monoclinic YSb3Se6 in P21/m was studied in r2SCAN+rVV10, where its D_calc equals 5.73 g/cm3, its energy relative to the most stable decomposition products equals 46 meV atom⁻¹ and its cohesive energy (E_coh) equals 3.61 eV atom⁻¹.